Si (Fd-3m), ordered alloy with Sn on 1 of 8 Si sites, neutral Si7Sn cell of symmetry P-43m, in shear on (111) along [11-2], other stresses relaxed by r2SCAN → d$_{min}$(Si–Sn) at peak stress (neighbor pairs of the unstrained lattice) 2.53 angstrom, length of the longest original Si–Sn bond at the stress maximum 2.61 angstrom, smallest silicon–silicon separation at maximum stress between atoms that were neighbours at zero strain 2.34 angstrom, max. Si-Si interatomic distance at max. stress (zero-strain neighbor list) 2.44 angstrom